{"compound": "monoclinic PdF5", "space_group": "C2/c, monoclinic", "system": "neutral H_i center, 36-atom cell", "method": "r2SCAN+D3(BJ)", "largest shift of a host atom [Å]": 0.383}